First-principles data

DFT (r2SCAN) gives an O atom (neighbours Zn at 1.91 Å (which has 4 O), Zn at 2.04 Å (5 O), Zn at 2.06 Å (4 O), In at 2.14 Å (6 O)) in underdense amorphous InGaZnO4 of density 5.53 g/cm³ (pristine structure from quench run 1) (remark: not checked against measurements; a learned potential made the glass) an initial-state oxygen 1s core-electron binding energy minus its mean value in the film without defects of 0.22 eV. DFT (r2SCAN) gives an O atom (bonded to 1 In, 2 Ga and 1 Zn; 2.65 Å from the defect) at an O vacancy holding two H (charge +2; as one H on metal and a hydroxyl; the missing O was bonded to 2 In, 1 Ga and 1 Zn; nearest metals Ga at 1.7 Å, In at 2.2 Å, Zn at 2.6 Å, In at 2.7 Å and Ga at 3.7 Å) in a-In–Ga–Zn–O with cation ratio In:Ga:Zn = 1:3:2 (remark: not checked against measurements; a learned potential made the glass; without the cell's charged background, about 0.2 eV higher per unit of positive charge; with the core hole its sign may differ) an initial-state oxygen 1s core-electron binding energy minus its mean value in the film without defects of 1.02 eV and a change in the atom's initial-state O 1s binding energy on introducing the defect of 0.39 eV. DFT (r2SCAN) gives an O atom (bonded to 3 Ga; 2.80 Å from the defect) at interstitial H (charge -1; as a hydroxyl; nearest metals Ga at 2.5 Å, Ga at 2.6 Å, Ga at 2.6 Å, In at 2.7 Å and Ga at 3.4 Å) in a-In–Ga–Zn–O with cation ratio In:Ga:Zn = 1:2:1 (remark: not checked against measurements; a learned potential made the glass; metals trap two of the electrons, and in HSE06 such forms are almost never as stable as charge +1; includes a lasting rearrangement of the glass; without the cell's charged background, about 0.2 eV higher per unit of positive charge; with the core hole its sign may differ) an initial-state oxygen 1s core-electron binding energy minus its mean value in the film without defects of 0.37 eV and a change in the atom's initial-state O 1s binding energy on introducing the defect of 0.17 eV. DFT (r2SCAN) predicts that an O atom (bonded to 2 In and 2 Ga; 3.80 Å from the defect) at an O vacancy (charge +2; the missing O was bonded to 4 In; nearest metals In at 2.3 Å, In at 2.3 Å, In at 2.6 Å, In at 2.6 Å and In at 3.3 Å) in a-In–Ga–Zn–O with cation ratio In:Ga:Zn = 4:2:3 (remark: not checked against measurements; a learned potential made the glass; without the cell's charged background, about 0.2 eV higher per unit of positive charge; with the core hole its sign may differ) has an initial-state oxygen 1s core-electron binding energy minus its mean value in the film without defects of -0.22 eV and a change in the atom's initial-state O 1s binding energy on introducing the defect of -0.07 eV.